{"compound": "bare TiN(100)", "system": "reaction MoCl5 → MoCl4* + Cl* at a full inhibitor layer of pyrrole (bound by pyrrole → C4H4N* + ½ H2; 3.9 per nm²), less one molecule per cell,, 1.78 nm² cell", "method": "r²SCAN+rVV10", "remark": "not checked against measurements; the inhibitors move aside, over an unknown barrier", "ΔEr for forming the adsorbed products from the non-interacting reactants [eV]": -3.38}